[r²SCAN] RuOsSi4 [Cmce]: density = 7.97 g/cc, E_hull (compound itself excluded from the hull) = -1 meV atom⁻¹, cohesive energy per atom = 6.02 eV/atom